DFT results

Q: What does r2SCAN+rVV10 give for the (010) surface of Sn₂Ni in Pnma (8.0 Å film)?
A: The E_vac − EF is 4.53 eV.

Task: estimate the DFT-PBEsol result for a neutral As-on-Al antisite (site 4 of 7) in Al7P6As in R3m (56-atom cell) (remark: doubtful).
Answer: cell spin magnetic moment 0.201 Bohr magnetons and maximum spin magnetic moment on a single atom 0.028 Bohr magnetons